First-principles data

Compound  Space group  Case  Theory  Remark  Result  expt.
orthorhombic Sr2Ga3Sn  Fmmm, no. 69  (012) slab  r2SCAN meta-GGA  -  workfunction 3.64 eV  -
monoclinic Hf5N2  C2/c, no. 15  -  r²SCAN, for the best-conducting or the mean polarisation  above a zero of ε1 at 0.51 eV that is too damped to count  lowest plasmon energy (best-conducting or mean polarization) 16.94 eV  -
cubic Co2FeAl  Fm-3m, no. 225  -  DFT (PBEsol)  -  electron-phonon resistivity at 300 K along the direction of highest conductivity 5.35 μΩ-cm; average transport spin polarization P (phonon scattering only) 70 %; magnitude of the average transport spin polarization (electron–phonon scattering only) 70 %; maximum current spin polarization in any direction (electron–phonon scattering only) 70 %  -
distorted 1T-niobium ditelluride  -  -  Meep, on r²SCAN  -  WGP extinction ratio at λ = 365 nm 28.5 dB; optical transmittance of the wire grid at a wavelength of 365 nm 65 %  -
CuMoO4-III  P-1  -  r²SCAN+U with the gap of HSE06, with independent particles  -  extinction coefficient k of the film at 365 nm 0.18; Re(ñ) of the film at 365 nm 2.90  -
Ba3Pt4As4  Immm  -  r2SCAN meta-GGA  -  TD-DFT reflectivity R at λ = 58.4 nm 11.4 %; TD-DFT reflectivity R at λ = 30.4 nm 0.79 %; TD-DFT optical penetration depth δ_p at λ = 58.4 nm 7.6 nm; TD-DFT optical penetration depth δ_p at λ = 30.4 nm 23.2 nm  -
hexagonal MnPdAs  P-62m, no. 189  -  r2SCAN meta-GGA  -  enthalpy of formation -0.43 eV/atom  -
tetragonal Zn3BeTe4  I-42m, no. 121  -  DD-RSH-CAM with spin-orbit coupling  -  computed bandgap difference (lowest direct − fundamental, DD-RSH-CAM) 0.00 eV  -
BaPd3Sb  Imma  -  r2SCAN meta-GGA  -  modulus of rigidity 28 GPa; E 74 GPa  -
monoclinic Sr2La2Cr3MoO12  C2/m, no. 12  -  r2SCAN meta-GGA  -  atomic volume 11.8 Å³ per atom  -
LiNbO3-type zinc metatitanate  R3c, no. 161  -  r2SCAN meta-GGA  -  largest principal value of the r2SCAN BTE lattice thermal conductivity tensor at 300 K 5.63 W m-1 K-1  -
sodalite-type tetracalcium trialuminate  -  -  r2SCAN meta-GGA  -  calculated density 2.59 g/cm³; formation energy with respect to competing phases 38 meV/atom; E_coh 6.19 eV/atom  density = 2.5 g/cm³ (sodalite type, single crystal, directly measured density)
orthorhombic BaIn2Sb4  Pnma, no. 62  -  perturbation theory (r²SCAN)  -  high-frequency dielectric constant ε_∞ used in the AMSET calculation 20.2  -
orthorhombic Y2RhSi  Amm2, no. 38  -  r2SCAN meta-GGA  -  atomic volume 21.9 Å³ per atom  -
tetragonal TlCu4S3  P4/mmm, no. 123  -  r2SCAN meta-GGA  -  calculated density 6.59 g/cm³; formation energy with respect to competing phases 6 meV/atom; E_coh 3.61 eV/atom; D(E_F) 0.45 per eV per atom  -
β-NaFeO2-type lithium thiogallate  -  gap: G0W0, wavelength: 589, thickness: 500  an independent-particle absorption spectrum (r²SCAN, shifted to G0W0's gap)  -  computed energy of the absorption threshold above the fundamental gap 0.05 eV; n(589 nm) 2.14; birefringence (λ = 589 nm) 0.017  -
trigonal Fe5Si  P-3m1, no. 164  -  r2SCAN meta-GGA  -  atomic volume 11.5 Å³ per atom  -
Rb2Mo3O10  C2/c  -  r²SCANh  without LO-TO splitting  highest-frequency Γ mode without LO–TO splitting 1009 cm-1  -
tetragonal CaPdF4  I4/mcm, no. 140  -  r²SCAN+rVV10  -  net magnetic moment μ 0.00 μ_B/atom  -
tetragonal ordered Ti2Ga2.5Al0.5  P4/m, no. 83  -  r2SCAN meta-GGA  -  net magnetic moment μ 0.00 μ_B/atom  -
triclinic Ti11O18  P1, no. 1  -  r2SCAN meta-GGA  the magnetic order is undecided  site magnetic moment (max.) 0.13 μB; saturation magnetization 0.01 T; absolute value of the spin polarization at E_F 10 %; FM stabilisation energy against the most favourable competing order 1 meV per magnetic atom  -
K2WO4  C2/m  -  AMSET without the carriers' screening of phonons (r²SCAN's bands fitted to HSE06's, with spin-orbit coupling)  -  p-type carrier mobility at 900 K computed with AMSET 0.0 cm² V⁻¹ s⁻¹; AMSET power factor S²σ at optimal hole doping at 900 K 0.2 μW/(cm K²); Seebeck coefficient calculated with AMSET at 900 K and a hole concentration of 10¹⁹ cm⁻³ 587 μV/K; dimensionless figure of merit at 900 K, optimized over hole concentration, for an assumed phonon thermal conductivity 0.02; hole mobility μ_h at 900 K along the second-highest-mobility axis (AMSET) 0.0 cm² V⁻¹ s⁻¹; Fröhlich scattering rate for holes in the pristine material at 900 K 3644.3 per ps  -
hexagonal ScZnIn  P-62m, no. 189  -  r2SCAN meta-GGA  -  enthalpy of formation -0.41 eV/atom  -
triclinic SrZnCo(PO4)2  P-1, no. 2  -  r²SCAN+U  -  site magnetic moment (max.) 2.60 μB; saturation magnetization 0.00 T; FM stabilisation energy against the most favourable competing order -1 meV per magnetic atom  -
Ni2GaAl2  P-3m1  -  DFT (PBEsol)  -  bulk elastic modulus 145 GPa  -
monoclinic GaNbI8  C2/m, no. 12  temperature: 600, bands: hse06, carriers: holes, doping: 19  strained cells' levels (r²SCAN, without spin-orbit coupling)  -  hole deformation potential 0.7 eV  -
Ga3S  R-3m  -  r²SCAN+rVV10  -  net magnetic moment μ 0.00 μ_B/atom  -
ZrVC2  R-3m  (10-14) surface  r2SCAN meta-GGA  -  surface energy per unit area 1.37 J/m2  -
Ba2Sb  I4/mmm  -  r²SCAN+rVV10  -  enthalpy of formation -1.10 eV/atom  -
monoclinic BaZn2(PO4)2  P21/c, no. 14  -  r2SCAN meta-GGA  -  lattice contribution to the thermal conductivity along a at 300 K (Boltzmann transport, r2SCAN functional) 1.16 W m-1 K-1; κ_ph(300 K) parallel to b from the Peierls–Boltzmann equation at the r²SCAN level 1.01 W m-1 K-1; κ_ph ∥ c (300 K, BTE, r2SCAN) 1.21 W m-1 K-1; phonon mean free path at 50% cumulative lattice thermal conductivity at 300 K (BTE, r2SCAN) 17.6 nm; lattice contribution to the thermal conductivity at 300 K (directional average, single isotope per element, r2SCAN + BTE) 1.12 W m-1 K-1; 4-phonon to total scattering rate ratio for heat-carrying modes (phonon BTE, r2SCAN, 300 K) 33.2 %  -
orthorhombic Ti3Sn7O20  Cmmm, no. 65  (010) slab  r2SCAN meta-GGA  -  ionization energy 7.71 eV  -
trigonal zirconium disulfide  P-3m1, no. 164  -  perturbation theory (r²SCAN)  -  high-frequency dielectric constant ε_∞ used in the AMSET calculation 8.1  -